DFT results

crystal	case	functional	remark	integrated spin magnetization in the atom's Voronoi volume [electrons]
Si	Ge-vacancy complex (V_Si–Ge_Si), charge -1, spin 3/2, about C3v symmetry, nucleus: Si with 3 Si at 2.35 to 2.37 Å and 1 Ge at 2.44 Å, 4.37 Å from the atom with the most spin, mean of 3 alike	DD-PBE0 on HSE06 geometries	the ground state is unsure	0.068